Calculated properties

| crystal | system | method | remark | result |
|---|---|---|---|---|
| amorphous Si3N4 with 4.3 NH2 and 4.3 NH per nm² | reaction [C4H10O3Si]H* + MoCl5 → [C4H10O3Si]MoCl4* + HCl at a full inhibitor layer of butyltrihydroxysilane (bound by Si(nBu)(OH)3 + NH2* → SiC4H11O3* + NH3; 3.4 per nm²), 1.16 nm² cell, gas at 10 Pa | transition-state theory on rev-vdW-DF2//r2SCAN+rVV10 | not checked against measurements; from a constrained structure, not a true saddle; its edge-sharing tetrahedra may be unusually reactive; its electronic state is in doubt; one patch of a glass that a learned potential made; the slab has a lower form; with estimated vibrations | Arrhenius activation energy of the reaction from the adsorbed state at 400 °C 0.92 eV; common logarithm of the forward reaction rate coefficient (per second, from the adsorbed state) at 400 °C 3.8 |
| clean (110) surface of tungsten | reaction MoO2Cl2 → MoO2Cl2* (between the inhibitors) at a full inhibitor layer of butanethiol (bound by BuSH → C4H9S* + ½ H2; 6.1 per nm²), less one molecule per cell,, in-plane cell area 1.48 nm², pressure of the gas 10 Pa | transition-state theory on r2SCAN+rVV10 | not checked against measurements; from a constrained structure, not a true saddle; the adsorbed precursor is ionized, so this holds only at about one per cell; the inhibitors move aside, over an unknown barrier; the reference layer relaxed to a lower form; the top may be a constrained point on the way into the layer; with estimated vibrations | Arrhenius activation energy of the reaction from the adsorbed state at 400 °C 0.17 eV; log10 of the prefactor of the reaction from the adsorbed state in s⁻¹ at 400 °C 12.2; common logarithm of the forward reaction rate coefficient (per second, from the adsorbed state) at 400 °C 10.9 |
| clean (111) surface of copper | reaction Co(CO)3(NO) → Co(CO)3* + NO* at a full inhibitor layer of butanethiol (bound by BuSH → C4H9S* + ½ H2; 6.1 per nm²), in-plane cell area 1.48 nm², pressure of the gas 10 Pa | transition-state theory on r2SCAN+rVV10 | not checked against measurements; from a constrained structure, not a true saddle; the inhibitors move aside, over an unknown barrier; with estimated vibrations | Arrhenius activation energy of the reaction from the adsorbed state at 250 °C 3.02 eV; log10 of the prefactor of the reaction from the adsorbed state in s⁻¹ at 250 °C 12.3; common logarithm of the forward reaction rate coefficient (per second, from the adsorbed state) at 250 °C -16.8; lg of the reactive collision probability at the surface at 250 °C -31.6 |
| amorphous HfO2 with 6.7×10¹⁴ OH/cm² | reaction O-H* + HfCp(OMe)3 → O-Hf(C5H5)(OMe)2* + MeOH (HfCp(OMe)3 = (cyclopentadienyl)trimethoxohafnium) at a full inhibitor layer of aniline (bound by aniline + OH* → C6H6N* + H2O; 4.2 per nm²), less one molecule per cell,, in-plane cell area 1.19 nm², pressure of the gas 10 Pa | transition-state theory on r2SCAN+rVV10 | not checked against measurements; from a constrained structure, not a true saddle; one patch of a glass that a learned potential made; the top may be a constrained point on the way into the layer; with estimated vibrations | Arrhenius activation energy of the reaction from the adsorbed state at 250 °C 0.65 eV; log10 of the prefactor of the reaction from the adsorbed state in s⁻¹ at 250 °C 12.1; common logarithm of the forward reaction rate coefficient (per second, from the adsorbed state) at 250 °C 5.8; log10 of the rate constant of the reverse reaction in s⁻¹ at 250 °C 5.6; lg of the reactive collision probability at the surface at 250 °C -4.1 |